First-principles data

We ran DFT-PBEsol on Hf₃ZrO₈ in Pm, No. 6 and found that its E_form is -3.47 eV atom⁻¹.
When Ag₄LiI₅ in R-3m, No. 166 is calculated with DFT (r2SCAN), the V/N is 28.5 Å³ per atom.
We ran hybrid DFT (HSE06) on NaGaAs in C2/m (+3.38% shear strain between [001] and [010]) (remark: without LO-TO splitting) and found that its maximum zone-center phonon frequency (no LO-TO splitting) is 265 1/cm.
We ran PET-MAD-S 1.6 (machine-learned potential) on MgHg₄S₅ in I-4m2, No. 119 and found that its lowest optical phonon frequency at Γ (imaginary shown as negative) is 19.49 1/cm, its Tr(κL)/3 at 300 K is 1.131 W/(m K), its lattice thermal conductivity perpendicular to the c axis at 300 K is 1.347 W/(m K) and its average lattice thermal conductivity of the isotopically pure crystal at 300 K is 1.147 W/(m K).
When BaAu5 in F-43m is calculated with PET-MAD-S 1.6 (machine-learned potential), the E_form is -0.41 eV atom⁻¹.
We ran DFT (r2SCAN) on Cu₂ZnSiS₂Se₂ in Fmm2, No. 42 (-2% biaxial strain in the (001) plane) (remark: without LO-TO splitting) and found that its maximum zone-center phonon frequency (no LO-TO splitting) is 472 1/cm.
We ran hybrid DFT (HSE06) on MgCu₂SnTe₄ in I-4, No. 82 (remark: doubtful: it includes the strain energy of another functional's geometry) and found that its E_form is -0.44 eV atom⁻¹.
When InAl₃PAs₃ in Pmm2, No. 25 (-3% uniaxial strain along [010], other dimensions held) is calculated with DFT (r2SCAN), the strain-induced change in total energy is 9.600 meV per atom and the uniaxial tensile stress (negative in compression) is -4.458 GPa.
We ran MS-PBEl on Y5SbBi4 in Immm and found that its D(E) averaged from about 0.2 eV below to about 0.2 eV above EF is 0.142 states/eV per atom.
When ScRhAg₂ in I4/mmm, No. 139 is calculated with PET-OMat-S (machine-learned potential), the V/N is 17.1 Å³ per atom.
When Mn₃CuN in P-4m2, No. 115 (on the lattice of Mn3GaN) is calculated with optB88-vdW, the magnetic moment per atom is 0.00 μB per atom.
When Ba8P4SO in C2/m is calculated with DFT (r2SCAN), the E_form is -1.55 eV atom⁻¹.
We ran DFT (r2SCAN) on TaNbCu₃Al₃ in P4mm, No. 99 and found that its V/N is 14.6 Å³ per atom.
We ran DFT (r2SCAN) on Ba₃BSbO₃ in P6₃/mmc, No. 194 and found that its lowest optical phonon frequency at Γ (imaginary shown as negative) is 46.79 1/cm, its Tr(κL)/3 at 300 K is 1.859 W/(m K), its lattice thermal conductivity perpendicular to the c axis at 300 K is 1.926 W/(m K), its κL,c(300 K) is 1.726 W/(m K) and its average lattice thermal conductivity of the isotopically pure crystal at 300 K is 1.880 W/(m K).
We ran HSE06+BSE on MgBi₂HfO₆ in R3, No. 146 (+4.5% shear strain between [11-20] and [0001]) and found that its n(589 nm) with excitonic effects is 2.494.
When Ca₄N₂Se in Cmcm, No. 63 is calculated with DFT (r2SCAN), the cell parameter a is 3.727 Å, the b lattice parameter is 12.22 Å, the c-axis length is 12.12 Å, the ρ_calc is 3.216 g/cc and the nearest-neighbor distance averaged over all atoms is 2.483 Å.
We ran hybrid DFT (HSE06) on Ba₂HfS₂Te₂ in I4/mmm, No. 139 and found that its computed minimum direct band gap is 0.849 eV.
When TaNb₂ in Fd-3m, No. 227 is calculated with PBEsol+DMFT, the largest screened d-shell local moment in the paramagnetic phase is 0.107 μB, the maximum instantaneous local moment of a d shell is 1.727 μB and the m*/m_band is 1.051.
When Ta₂WRu₃ in Amm2, No. 38 is calculated with vdW-DF3-opt2 (remark: doubtful: it includes the strain energy of another functional's geometry), the E_form is -0.08 eV atom⁻¹.
When HfZrRu₂Sb₂ in P-4m2, No. 115 (+2.4% uniaxial strain along [110], other dimensions held) is calculated with DFT (r2SCAN), the lowest optical phonon frequency at Γ (imaginary shown as negative) is 81.49 1/cm.
When InAl₂PAs₂ in I-4m2, No. 119 is calculated with DFT-PBEsol, the K0 is 71 GPa.
We ran MS-B86bl on TiNiGe in Pnma (remark: doubtful: it includes the strain energy of another functional's geometry) and found that its E_form is -0.75 eV atom⁻¹.
When Ca₂Cu₂Sn in Cmmm, No. 65 (on the lattice of Y2Cu2Sn) is calculated with DFT (r2SCAN), the D(E) averaged from about 0.2 eV below to about 0.2 eV above EF is 0.502 states/eV per atom.
We ran r²SCAN+D3(BJ) on Hg3As2Br2 in P-1 (remark: doubtful) and found that its electron effective mass m* is 0.42 m₀.
We ran BLYP on HfAl₂ in Cmmm, No. 65 and found that its lowest optical phonon frequency at Γ (imaginary shown as negative) is 113.5 1/cm.
We ran DFT-PBEsol on RbBa₂AgBr₆ in R3, No. 146 (remark: doubtful) and found that its hole effective mass mh* harmonically averaged over directions is 4.519 m₀.
When KTlH₂F₄ in I422, No. 97 is calculated with r²SCAN+SOC, the V/N is 14.4 Å³ per atom.
We ran SevenNet-l3i5 (machine-learned potential) on Ga₄NP₂Sb in P-4m2, No. 115 and found that its V/N is 20.1 Å³ per atom.
We ran DFT-PBEsol on Be₃Zn₂SeTe₄ in R3m, No. 160 (-2.25% uniaxial strain along [11-20], other dimensions held) (remark: without LO-TO splitting) and found that its maximum zone-center phonon frequency (no LO-TO splitting) is 531 1/cm.
When YZrAg₂ in Amm2, No. 38 is calculated with hybrid DFT (HSE06), the computed band gap is 0.00 eV.
We ran DFT (r2SCAN) on CoSbTe in P2₁3, No. 198 and found that its V/N is 20.3 Å³ per atom.
We ran DFT-PBEsol on SrInGeH in P3m1, No. 156 and found that its V/N is 21.0 Å³ per atom.